First-principles data

At the PBE level, a neutral missing W atom (v_{W}) in WFe2B3 (space group Amm2) (36-site supercell) shows a DOS near EF (about ±0.4 eV) of 0.594 states/eV per atom, a spin polarization near EF of -29.07 %, a net magnetic moment of the simulation cell (spin only) of 18.48 μ_B and a maximum local spin moment of 1.742 μ_B.